Simulation summary

According to DFT-PBEsol, a neutral Se-on-Pt antisite in PtSeTe (space group P21/m) (24-atom cell) has an avg. 1NN radial relaxation around the defect (+ outward, − inward) of 0.173 Å and a largest host-atom relaxation distance of 0.321 Å.

According to DFT-PBEsol, a LaTa2Ru3(110) slab (space group P4/mmm) (4.4 Å thick layer) (remark: doubtful) has a D(E) averaged from about 0.2 eV below to about 0.2 eV above EF of 0.802 states/eV per atom.

According to TASK, a two-dimensional crystal of Bi2In2Sb2Te9 has an E_vac − E_VBM of 5.12 eV.

At the r2SCAN+D3(BJ)-ATM level, a Sc3BiTe2(110) slab (space group I4/mmm) (11.7 Å thick layer) shows a D(E) averaged from about 0.2 eV below to about 0.2 eV above EF of 0.637 states/eV per atom.

At the DFT-r2SCAN level, Hf3ZrIr4Sb4 (space group P-42m) shows a density of 12.15 g/cm3, a mean nearest-neighbour (NN) spacing of 2.741 Å, a lattice parameter along the a axis of 6.424 Å, a unit-cell edge length c of 6.237 Å, an average distance between Hf and its 4 nearest neighbours of 2.752 Å and an average distance between Zr and its 4 nearest neighbours of 2.712 Å.

At the r2SCAN+D3(BJ)-ATM level, Te3Se4 (space group C2/m) shows a calculated energy separation between the highest filled and lowest empty states of 0.071 eV.

According to DFT-r2SCAN, Ga on the Al site (Ga_Al) (site 1 of 2) in MgFeRh4Al2 (space group P4/mmm) (1 out of 8) has a D(E) averaged from about 0.4 eV below to about 0.4 eV above EF of 0.210 states/eV per atom, a spin polarization near the Fermi level of 3.97 %, a total magnetic moment per cell of 17.77 μ_B and a largest single-site spin moment (m_max) of 3.428 μ_B.

At the r2SCAN+rVV10 level, Zn on the Si site (Zn_Si) in vanadium disilicide (VSi2) (space group P3212) (1 out of 18) shows a D(E) averaged from about 0.4 eV below to about 0.4 eV above EF of 0.430 states/eV per atom.

According to HSE03, Sc4PdAg3 (space group P4/mmm) has a D(E) averaged from about 0.2 eV below to about 0.2 eV above EF of 0.668 states/eV per atom.

At the SevenNet-0 (machine-learned potential) level, Sc3Pd2Ni (space group P-3m1) shows a formation energy of -0.78 eV per atom.

At the DFT-r2SCAN level, VMoRu (space group P4/nmm) shows an atomic volume of 14.2 Å^3/atom.

At the HSEsol level, the (10-10) surface of Li3YAs2 (space group P-3m1) (10.9 Å film) shows an E_vac − E_VBM of 4.22 eV.

According to vdW-DF2, As on the Si site (As_Si) in ScCu2Si (space group Cmcm) (1 out of 8) (remark: doubtful: it includes the strain energy of another functional's geometry) has a substitution energy of -0.28 eV.

At the OFR2 level, Rb on the Cs site (Rb_Cs) in Cs2ThCl6 (space group Fm-3m) (1 out of 8) (remark: doubtful: it includes the strain energy of another functional's geometry) shows a substitution energy of 0.29 eV.

According to DFT-HSE06, the (010) surface of Pd6Cu5Ge (space group Cmmm) (6.3 Å film) has a vacuum work function of 4.73 eV.

According to PET-OMAD-S (machine-learned potential), a neutral Se-on-S antisite defect (Se_S) in Pb3CdSSe3 (space group P1) (32-atom supercell, referenced to the pure elements) has a formation energy of 0.04 eV.